Calculated properties

Fe$_2$LaSiP (I4mm) was studied in vdW-DF2, where its density of electronic states g(E) within roughly 0.2 eV on either side of the Fermi level equals 0.620 states/eV per atom.

GaPt$_2$TiSr (I$\bar{4}$m2) was studied in DFT-LDA, where its density of electronic states g(E) within roughly 0.2 eV on either side of the Fermi level equals 1.008 states/eV per atom.

LaPtGa3 (I4mm) was studied in HSE12s, where its density of electronic states g(E) within roughly 0.2 eV on either side of the Fermi level equals 0.351 states/eV per atom.

Ti3Ru (Immm) (-2% biaxial strain in the (001) plane) was studied in r2SCAN meta-GGA, where its density of electronic states g(E) within roughly 0.2 eV on either side of the Fermi level equals 1.012 states/eV per atom, its Fermi velocity averaged over the Fermi surface equals 2.755 10⁵ m/s, its strain energy equals 12.11 meV/atom and its average of the two in-plane principal stresses (tension taken as positive) equals -6.375 GPa.

Ga$_4$BaSi$_3$ (P4/mmm) was studied in DFT (PBEsol), where its density of electronic states g(E) within roughly 0.2 eV on either side of the Fermi level equals 0.323 states/eV per atom.

Within optB86b-vdW, TiW5Sb2 (P-4m2) is found to have a density of electronic states g(E) within roughly 0.2 eV on either side of the Fermi level of 0.545 states/eV per atom.

HfTaCN (R3m) was studied in HISS, where its density of electronic states g(E) within roughly 0.2 eV on either side of the Fermi level equals 0.232 states/eV per atom and its Fermi velocity averaged over the Fermi surface equals 9.256 10⁵ m/s.

ZnAgAu$_2$ (P4/mmm) (at 3 GPa) was studied in BLYP, where its density of electronic states g(E) within roughly 0.2 eV on either side of the Fermi level equals 0.283 states/eV per atom and its Fermi velocity averaged over the Fermi surface equals 11.03 10⁵ m/s.

NiAs-type niobium(II) sulfide (+3% biaxial strain in the (10-10) plane) was studied in DFT (PBEsol), where its density of electronic states g(E) within roughly 0.2 eV on either side of the Fermi level equals 0.678 states/eV per atom, its Fermi velocity averaged over the Fermi surface equals 5.119 10⁵ m/s, its strain energy equals 25.21 meV/atom and its average of the two in-plane principal stresses (tension taken as positive) equals 9.027 GPa.

Within r2SCAN meta-GGA, AlGa$_2$InN$_2$As$_2$ (Pm) is found to have a density of electronic states g(E) within roughly 0.2 eV on either side of the Fermi level of 0.122 states/eV per atom.

WC-type ruthenium monoboride (+2% biaxial strain in the (10-10) plane) was studied in AM05, where its density of electronic states g(E) within roughly 0.2 eV on either side of the Fermi level equals 0.273 states/eV per atom, its Fermi velocity averaged over the Fermi surface equals 6.618 10⁵ m/s, its strain energy equals 16.74 meV/atom and its average of the two in-plane principal stresses (tension taken as positive) equals 13.42 GPa.

ZnHf$_3$N (Pm$\bar{3}$m) was studied in DFT-LDA, where its density of electronic states g(E) within roughly 0.2 eV on either side of the Fermi level equals 0.492 states/eV per atom.

Within HSE06 hybrid DFT, Ti4AlSnC2 (P-6m2) is found to have a density of electronic states g(E) within roughly 0.2 eV on either side of the Fermi level of 0.273 states/eV per atom.

MgLaIr2Ge2 (P-3m1) was studied in TM, where its density of electronic states g(E) within roughly 0.2 eV on either side of the Fermi level equals 0.501 states/eV per atom.

TaWS3Te (P3m1) (+1% uniaxial strain along [1-100]) was studied in TASK, where its density of electronic states g(E) within roughly 0.2 eV on either side of the Fermi level equals 0.398 states/eV per atom.

Within DFT-LDA, Mo$_2$TaS$_5$Se (P3m1) is found to have a density of electronic states g(E) within roughly 0.2 eV on either side of the Fermi level of 0.268 states/eV per atom.

Within rSCAN, CuRu (P4/mmm) (on the lattice of RuIr) is found to have a density of electronic states g(E) within roughly 0.2 eV on either side of the Fermi level of 0.859 states/eV per atom, a Fermi velocity averaged over the Fermi surface of 4.290 10⁵ m/s, a spin polarization ratio near the Fermi energy of 21.88 % and a largest atomic spin magnetic moment of 1.481 μ_B.

Cu$_3$Cr (Fm$\bar{3}$m) was studied in r2SCAN meta-GGA (remark: not the ground state), where its density of electronic states g(E) within roughly 0.2 eV on either side of the Fermi level equals 0.387 states/eV per atom, its Fermi velocity averaged over the Fermi surface equals 6.838 10⁵ m/s, its spin polarization ratio near the Fermi energy equals -10.23 % and its largest atomic spin magnetic moment equals 3.467 μ_B.

Sn$_2$VS$_5$Se (P3m1) (on the lattice of ZrSn2S5Se) was studied in r2SCAN+D3(BJ), where its density of electronic states g(E) within roughly 0.2 eV on either side of the Fermi level equals 0.230 states/eV per atom, its spin polarization ratio near the Fermi energy equals 84.58 % and its largest atomic spin magnetic moment equals 1.430 μ_B.

Within optB86b-vdW, ZrYBa$_2$O$_6$ (C2/m) (+2.4% biaxial strain in the (001) plane) is found to have a density of electronic states g(E) within roughly 0.2 eV on either side of the Fermi level of 1.012 states/eV per atom.

Within DFT (PBEsol), PtYP (P$\bar{6}$m2) is found to have a density of electronic states g(E) within roughly 0.2 eV on either side of the Fermi level of 0.387 states/eV per atom, a Fermi velocity averaged over the Fermi surface of 5.382 10⁵ m/s, an isotropically averaged Drude plasma energy of 4.289 eV, an in-plane Drude plasma frequency of 4.231 eV, a bare c-axis plasma frequency ω$_p$,c of 4.402 eV and a bulk resistivity × MFP, directional mean of 16.81 10⁻¹⁶ Ω m².

Cu$_6$NbTi (P4/mmm) was studied in DFT (PBEsol), where its density of electronic states g(E) within roughly 0.2 eV on either side of the Fermi level equals 0.537 states/eV per atom, its G$_{VRH}$ equals 51.50 GPa, its Young's modulus (Voigt–Reuss–Hill average) equals 140.5 GPa, its single-crystal elastic constant C11 equals 278.7 GPa, its single-crystal elastic constant C12 equals 75.68 GPa and its single-crystal elastic constant C13 equals 161.3 GPa.

HfGe2 (Cmcm) (+1.5% biaxial strain in the (001) plane, other dimensions held) was studied in DFT-LDA, where its density of electronic states g(E) within roughly 0.2 eV on either side of the Fermi level equals 0.293 states/eV per atom.

Within r2SCAN+SOC, Ba2N2Br (C2/c) (-2.4% uniaxial strain along [100]) is found to have a density of electronic states g(E) within roughly 0.2 eV on either side of the Fermi level of 0.446 states/eV per atom.

Within r2SCAN meta-GGA, AuCaGe (P6$_3$/mmc) is found to have a density of electronic states g(E) within roughly 0.2 eV on either side of the Fermi level of 0.674 states/eV per atom, an isotropically averaged Drude plasma energy of 5.123 eV, an in-plane Drude plasma frequency of 5.031 eV, a bare c-axis plasma frequency ω$_p$,c of 5.303 eV, a bulk resistivity × MFP, directional mean of 11.88 10⁻¹⁶ Ω m² and an in-plane ρ$_0$ × λ (⊥ c) of 14.01 10⁻¹⁶ Ω m².

Within DFT (PBEsol), SnTi$_4$MgC$_2$ (P$\bar{6}$m2) is found to have a density of electronic states g(E) within roughly 0.2 eV on either side of the Fermi level of 0.517 states/eV per atom, a G$_{VRH}$ of 72.72 GPa, a Young's modulus (Voigt–Reuss–Hill average) of 181.6 GPa, a single-crystal elastic constant C11 of 264.3 GPa, a single-crystal elastic constant C12 of 76.37 GPa and a single-crystal elastic constant C13 of 47.80 GPa.

Within r2SCAN meta-GGA, HfV2 (I4/mmm) is found to have a density of electronic states g(E) within roughly 0.2 eV on either side of the Fermi level of 1.096 states/eV per atom, a Fermi velocity averaged over the Fermi surface of 2.889 10⁵ m/s, an isotropically averaged Drude plasma energy of 4.308 eV, an in-plane Drude plasma frequency of 4.583 eV, a bare c-axis plasma frequency ω$_p$,c of 3.695 eV and a bulk resistivity × MFP, directional mean of 9.079 10⁻¹⁶ Ω m².

Within PBEsol+SOC, AuCo$_3$Ca$_2$ (R$\bar{3}$m) is found to have a density of electronic states g(E) within roughly 0.2 eV on either side of the Fermi level of 0.844 states/eV per atom, a largest atomic spin magnetic moment of 1.438 μ_B and a maximum on-site orbital magnetic moment (absolute value) of 0.101 μ_B.

GaAu$_2$BaGe (I$\bar{4}$m2) (-2.25% biaxial strain in the (110) plane) was studied in DFT (PBEsol), where its density of electronic states g(E) within roughly 0.2 eV on either side of the Fermi level equals 0.455 states/eV per atom, its strain energy equals 4.708 meV/atom and its average of the two in-plane principal stresses (tension taken as positive) equals -1.425 GPa.

Within r2SCAN meta-GGA, Al$_2$La$_3$ (Immm) is found to have a density of electronic states g(E) within roughly 0.2 eV on either side of the Fermi level of 0.692 states/eV per atom, an isotropically averaged Drude plasma energy of 2.905 eV and a bulk resistivity × MFP, directional mean of 24.57 10⁻¹⁶ Ω m².

Au$_3$RhTi$_4$ (I4/mmm) was studied in HSE06 hybrid DFT, where its density of electronic states g(E) within roughly 0.2 eV on either side of the Fermi level equals 0.879 states/eV per atom.

Within WC, Os3As2 (P-3m1) is found to have a density of electronic states g(E) within roughly 0.2 eV on either side of the Fermi level of 0.709 states/eV per atom.